{"formula": "MgCdHgTe3", "sg": "Imm2", "xc": "PBEsol", "remark": "without LO-TO splitting", "highest zone-center phonon [cm⁻¹]": 257}
{"formula": "Y2PTe", "sg": "R-3m", "xc": "PBEsol", "remark": "without LO-TO splitting", "highest zone-center phonon [cm⁻¹]": 302}